First-principles data

With HSE06+D3, we obtain for CO2 (carbon dioxide) (space group Pbcn, No. 60) a mean electron mass of 0.71 m_e.

With MACE-MPA-0 (machine-learned potential), we obtain for Ag7Cu (space group P4/mmm, No. 123) (+2% equibiaxial strain in (110)) an energy relative to the unstrained cell of 2.824 meV/atom and a mean in-plane stress, positive in tension of 1.210 GPa.

With MACE-MPA-0 (machine-learned potential), we obtain for La2InTe (space group Imma, No. 74) a bulk modulus of 40 GPa.

With r2SCAN, we obtain for BiNiO3 (bismuth nickel oxide) (space group R3c, No. 161) (+1% axial strain in the [0001] direction) a mean transverse strain of -0.225 %.

With r2SCAN, we obtain for Ni9ZnSb2 (space group P4/mmm, No. 123) a net moment of 0.08 μB/atom.

With HSEsol+SOC, we obtain for Ti3GaC (space group Pm-3m, No. 221) (+1.5% equibiaxial strain in (001)) a volume of 14.1 Å³/atom.

Calculations on Mg2ZrAg (space group I4/mmm) with HSE06 yield a calculated band gap of 0.00 eV.

With PBEsol, we obtain for RhPtAgAl (space group F-43m) (at 10 GPa) a density of states within about 0.2 eV of the Fermi level of 0.605 states/eV per atom and a mean Fermi velocity of 4.280 10⁵ m/s.

With PBEsol, we obtain for Lu3As2Se (space group P-3m1, No. 164) an energy of formation of -1.57 eV/atom.

Calculations on Ta5VAg2 (space group P-4m2, No. 115) with MACE-MPA-0 (machine-learned potential) yield a volume of 17.3 Å³/atom.

With PET-OMat-S (machine-learned potential), we obtain for MnB (space group I41/amd) a bulk modulus of 243 GPa.

Calculations on VMo3SSe7 (space group Pm, No. 6) with r²SCAN+D3(BJ) yield a volume of 20.0 Å³/atom.

Calculations on VTiSe3Te (space group Cm, No. 8) with OFR2 yield a spin polarisation near the Fermi level of 63.77 % and a largest spin moment on one atom of 1.367 μB.

Calculations on C3H3IO2 (space group Cmce, No. 64) with r²SCAN+D3(BJ) (remark: doubtful) yield a hole mass (harmonic mean over directions) of 3.548 m_e.

With rVV10, we obtain for CH7P7O4 (space group Pc, No. 7) (at a pressure of 1.5 GPa) a longest distance from P to its first shell of neighbours of 2.296 Å and a change in volume of -8.039 %.

Calculations on Cu6GeO8 (space group Fm-3m, No. 225) (at a pressure of 6 GPa) with r2SCAN yield a lattice constant a of 8.919 Å, a density of 5.449 g/cm³, a mean distance to the nearest neighbour of 1.894 Å and a mean distance from the Ge site to its 8 nearest neighbours of 2.111 Å.

With PBEsol, we obtain for η-uranyl oxide (+5.4% shear, axes [100] and [010]) a static permittivity of 27.2.

Calculations on Ni2W2Si3Ge (space group P4mm, No. 99) with optPBE-vdW yield an energy of formation of 0.08 eV/atom.

Calculations on Ba2CdPBi (space group Cmc21) with PBEsol yield a density of 6.261 g/cm³, a mean distance to the nearest neighbour of 2.998 Å, a lattice constant a of 4.698 Å, a lattice constant b of 18.59 Å, a lattice constant c of 7.617 Å and a mean distance from the Ba site to its first shell of neighbours of 3.547 Å.

Calculations on LaZrO2 (space group R-3m, No. 166) with SevenNet-l3i5 (machine-learned potential) yield a lowest optical phonon at the zone centre (negative if imaginary) of 72.84 cm⁻¹.

Calculations on IBr3 (space group P-1, No. 2) (at a pressure of 4 GPa) with rev-vdW-DF2 (remark: doubtful) yield a mean electron mass of 0.20 m_e.

With SevenNet-l3i5 (machine-learned potential), we obtain for K2Pb2AsP (space group R3m, No. 160) a lowest optical phonon at the zone centre (negative if imaginary) of 14.99 cm⁻¹.

Calculations on Ca2Rh3P (space group R-3m, No. 166) with PBEsol+DMFT yield a largest lasting moment of a d shell in the paramagnet of 0.049 μB, a largest instantaneous moment of a d shell of 1.079 μB and a mass enhancement of the quasiparticles of 1.101.

With r²SCAN+D3(BJ), we obtain for Zn3SiSe2F6 (space group P-3m1, No. 164) a mean electron mass of 0.38 m_e.